amorphous indium gallium oxide with an atomic In:Ga ratio of 1:5, O atom (neighbours Ga at 1.87 Å (which has 4 O), Ga at 1.90 Å (4 O), Ga at 2.03 Å (4 O); 2.38 Å from the defect) at an O vacancy (charge 0; the missing O was bonded to 1 In and 2 Ga; nearest metals Ga at 1.4 Å, In at 1.7 Å, Ga at 2.6 Å, Ga at 3.5 Å and Ga at 3.5 Å), 1 eV broadening, energies calibrated against the measured ZnO peak | r2SCAN with a full core hole (remark: not checked against measurements; a learned potential made the glass; includes a lasting rearrangement of the glass) | peak cross-section of the O K-edge absorption (1st of 4 peaks) 0.95 Mb | peak cross-section of the O K-edge absorption (2nd of 4 peaks) 0.93 Mb | peak cross-section of the O K-edge absorption (3rd of 4 peaks) 0.87 Mb | peak cross-section of the O K-edge absorption (4th of 4 peaks) 0.39 Mb